MnNaRb<sub>2</sub>O<sub>4</sub> (100) surface (#11), Na termination above 2 O by r2SCAN+U → energy of occupied surface states above the valence band maximum 0.35 eV, energy of the lowest unoccupied surface state below the CBM 0.11 eV, tensile surface stress τ averaged over in-plane directions -0.2 N/m
petedunnite (ZnCaSi<sub>2</sub>O<sub>6</sub>), neutral V<sub>O</sub>, site 8f at 0.14 0.25 0.68, O-rich by r2SCAN meta-GGA → defect formation energy 5.74 eV
monoclinic HfO2 (P21/c), Al on Hf's site next to S on O's site by HSE06 hybrid DFT (remark: Al_Hf–S_O(+7) has rearranged away from the named sites; the host may rearrange around Al_Hf–S_O(+7); Al_Hf–S_O(+7) may not be converged; the host may rearrange around Al_Hf–S_O(+5); Al_Hf–S_O(+5) may not be converged; a level of Al_Hf–S_O may be missing) → (7+/5+) defect level above the top of the valence band 0.60 eV, (7+/5+) defect level below the bottom of the conduction band 5.09 eV
CaAl2O4 (P21/m), O vacancy, site 2e at 0.64 0.25 0.07 by HSE06 hybrid DFT (remark: further charges may be stable) → (2+/1+) defect level above the top of the valence band 3.65 eV, (2+/1+) defect level below the bottom of the conduction band 3.24 eV, (1+/0) defect level above the top of the valence band 4.14 eV, (1+/0) defect level below the bottom of the conduction band 2.74 eV
ReHo<sub>3</sub>B<sub>7</sub> (#63), vacancy-mediated B self-diffusion, path: the easiest by r2SCAN on a learned potential's paths → diffusion barrier 2.93 eV
SnGa<sub>4</sub>S<sub>7</sub> (#7) by r2SCAN with HSE06 band edges → p-type pinning energy E<sub>pin</sub>(p) − E<sub>VBM</sub> 0.59 eV, E<sub>C</sub> − E<sub>F</sub> at the n-type dopability limit 0.81 eV
3C-SiC (#216), O<sub>C</sub>–V<sub>C</sub> by r2SCAN meta-GGA → lowest calculated energy vs. the NN pair (charge +2, separation 4.36 Å) 1.23 eV
RbTiO(PO4) (Pna21), Cl on O's site, site 4a at 0.22 0.55 0.68 by r2SCAN with HSE06 band edges → emission FWHM at 300 K for hole capture in charge state 0 0.69 eV